r²SCAN with the coupling to phonons gives tetragonal Ti₄CO [I4̄m2] (spin-orbit: if heavy) a r2SCAN electronic specific heat coefficient γ, including any spin-orbit correction of 10.81 mJ/(mol K²).
r²SCAN+rVV10 gives NiGeSb [P21/c] a bulk modulus B0 of 111 GPa.
DFT-r2SCAN gives monoclinic Ti₄C₃ [C2/m] a bulk modulus B0 of 202 GPa.
DFT-r2SCAN gives CuAu-ordered In₀.₅Ga₀.₅Sb a ρ of 5.56 g/cm³, a ΔE vs. competing phases of 18 meV atom⁻¹, a cohesion energy of 2.81 eV atom⁻¹ and a DOS(EF) of 0.00 per eV per atom.
r²SCAN+rVV10 predicts that cubic ordered Mg₀.₂₅Zn₀.₇₅O [Pm3̄m] has a pressure derivative of the average refractive index (dn/dP) of -2.89 10⁻³ per GPa, a maximum stress-optic coefficient of 3.50 per TPa, a highest AO figure of merit for longitudinal acoustic waves of 1.78 10⁻¹⁵ s³/kg and a maximum Brillouin figure of merit n⁷p²/(ρv) of 48.3 10⁻⁹ m² s/kg.
DFT-r2SCAN predicts that orthorhombic Ca₂CdSeS₂ [Cmcm] has a r2SCAN electronic dielectric constant of 4.65.
DFT-r2SCAN gives tetragonal Ti₂Ni₂In [P4₂/mnm] an average volume per atom of 14.7 Å^3/atom.
DFT-r2SCAN gives orthorhombic ordered Hf₀.₁₂₅Zr₀.₈₇₅ [Immm] a ρ of 7.34 g/cm³, a ΔE vs. competing phases of 37 meV atom⁻¹, a cohesion energy of 5.75 eV atom⁻¹ and a DOS(EF) of 1.01 per eV per atom.
harmonic phonons (r²SCAN+U, with PBEsol+U's Born charges) gives rhombohedral ZnCrF₆ [R3̄] a softest zone-centre optic mode frequency (r²SCAN+U, negative when imaginary) of 127 cm⁻¹, a highest Γ-point phonon frequency without LO-TO splitting (r2SCAN+U) of 643 cm⁻¹, a wavenumber of the softest cell-doubling mode from r²SCAN+U (negative when imaginary) of 66 cm⁻¹, an imaginary soft-mode frequency from r2SCAN with a Hubbard U correction (most negative value, 0 if none) of 0 cm⁻¹, a maximum phonon frequency (r2SCAN+U) of 717 cm⁻¹ and an average vibrational frequency from r2SCAN with a Hubbard U correction of 299 cm⁻¹.
AMSET without the carriers' screening of phonons (r²SCAN's bands fitted to HSE06's, with spin-orbit coupling) gives Cd3Te2S [P3m1] a relative contribution of polar optical phonons to electron scattering in the pure crystal at 600 K of 97 %, an AMSET peak σS² along the most favourable axis divided by σS² along the least favourable axis at equal n-type doping and 600 K of 1.1, an AMSET power factor at 600 K and optimal electron doping along the most favourable axis of 3.8 μW/(cm K²), an AMSET n-type conductivity at 600 K for n = 10¹⁹ cm⁻³ of 160 S/cm and an AMSET-calculated mobility at 600 K for an electron concentration of 10¹⁹ cm⁻³ of 100 cm²/(V s).
DD-r²SCANH gives chalcopyrite NaPN₂ a calculated band gap of 7.39 eV.
r²SCAN+DMFT at 600 K with a fixed double counting predicts that orthorhombic Gd₂Co₂Al [Immm] (remark: with mostly assumed scattering) has an electronic contribution to the thermal conductivity of the paramagnetic phase at 600 K (DMFT) of 23.2 W/m·K.